Computed values

At the r2SCAN level, InZn₃Zr₂ (Fmmm) shows a colour parameter L* of 74, a CIE 1976 a* coordinate of 0.00, a CIE 1976 b* coordinate of 7 and a CIELAB chroma C* of 7.
At the r2SCAN level, Li3Mg2NbO6 (Fddd) shows an energy above hull (E_hull) of 0.0 meV atom⁻¹, an E_coh per atom of 5.38 eV atom⁻¹ and a crystal density of 3.87 g cm⁻³.
At the r2SCAN level, BeK₃F₅ (I4/mcm) shows an average Bader charge of K of 0.89 e, an average Bader charge of Be of 1.78 e and an average Bader charge of F of -0.89 e.
According to r²SCAN+U+rVV10, TiTl₂RbCl₆ (P1̄) has a total magnetic moment per atom of 0.1 μB per atom.
According to r²SCAN+U+rVV10, MnPb₂NaBr₈ (P2/m) has a PDOS(E_F) of lead 6s orbitals per eV per atom of Pb of 0.26, a PDOS(E_F) of lead 6p orbitals per eV per atom of Pb of 0.017, a PDOS(E_F) of manganese 3d orbitals per eV per atom of Mn of 0.24 and a PDOS(E_F) of bromine 4p orbitals per eV per atom of Br of 0.35.
According to r2SCAN, Cu₂Mg₅La (Immm) has a real dielectric function ε_1(633 nm) of -16 and an absorptive part ε_2 of the complex permittivity for 633 nm light of 15.
At the r2SCAN level, Zr₂HfC₃ (C2/m) shows a number of 5d electrons per hafnium atom in filled states of 2.7, a number of 4d electrons per zirconium atom in filled states of 2.7, a number of 2p electrons per carbon atom in filled states of 3.3 and an occupied C 2p band center relative to the Fermi level of -2.65 eV.
At the r2SCAN level, Fe5SiB2 (I4/mcm) (remark: metallic, and in good metals electrons carry most of the heat) shows an electronic contribution to the thermal conductivity (WF law, PBEsol, 300 K) of 11 W/mK, a B/G of 1.62, a longitudinal speed of sound of 7.34 km/s, a transverse wave speed c_T of 4.27 km/s, a mean acoustic wave velocity of 4.74 km/s, a T_D of 657 K and a κ_L,min of 1.9 W/mK.
At the r2SCAN level, Sb-121 Mossbauer data on ZrBiSbO₆ (P3̄1c) shows a Sb isomer shift relative to InSb of 8.13 mm/s, a quadrupolar coupling constant at the Sb nucleus of -1.22 mm/s, a principal EFG component V_zz at the Sb site of 2.79 ×10²¹ V/m² and an EFG asymmetry parameter η at the Sb site of 0.00.
At the r2SCAN level, Zn₂MgSr₂ (C2/c) shows an average Bader charge of Sr of 1.24 e, an average Bader charge of Mg of 0.59 e and an average Bader charge of Zn of -1.54 e.
According to r2SCAN, Nb2MoIn (P4/mmm) has a g(E_F) of 0.68 per eV per atom.
According to r²SCAN shifted to the HSE06 gap, lanthanum gadolinium oxide (Pnma) has a refractive index extrapolated to infinite wavelength of 2.00, an ε_∞ of 4.00, a real part of the complex refractive index at 589 nm of 2.04, a Δn(λ → ∞) of 0.054, a birefringence Δn at 589 nm of 0.057 and an Abbe's number of 42.
At the r2SCAN level, NpGaBa₂O₆ (Fm3̄m) shows an energy above hull (E_hull) of 10 meV atom⁻¹, an E_coh per atom of 5.84 eV atom⁻¹, a crystal density of 7.85 g cm⁻³ and a formation energy per atom including spin-orbit coupling of -3.025 eV atom⁻¹.
At the r2SCAN level, Pd₅YAs (P4/mmm) shows an E_form of -0.7 eV atom⁻¹.
According to r2SCAN, Ga₂PdSrGe (Cmcm) has an E_form of -0.7 eV atom⁻¹.
According to r²SCAN+U, Ba2Ti13O22 (P21) has a stiffness coefficient c11 of 287 GPa, a stiffness coefficient c12 of 105 GPa, a stiffness coefficient c13 of 100 GPa, a stiffness coefficient c22 of 239 GPa, a stiffness coefficient c23 of 105 GPa and a stiffness coefficient c33 of 252 GPa.